DFT results

dissociative electron ionisation of an isolated TeH(SH) molecule giving neutral Te(SH), H⁺ and 2 outgoing electrons was studied in PBE0-D3(BJ)//ωB97X-D3(BJ) (remark: not checked against measurements), where its thermochemical threshold at 0 K equals 16.12 eV.